DFT results

initially clean Ge(100)-p(2×2) with buckled dimers after adsorption of 3.1 Cl atoms per nm², cell area 1.28 nm² by r2SCAN+rVV10 (remark: from a provisional projection) → mean ICOHP of the intact back bonds to Ge before the modification (surface Ge bonded to 1 Cl of the added atoms) -4.86 eV, mean ICOHP of the intact back bonds to Ge after the modification (surface Ge bonded to 1 Cl of the added atoms) -4.94 eV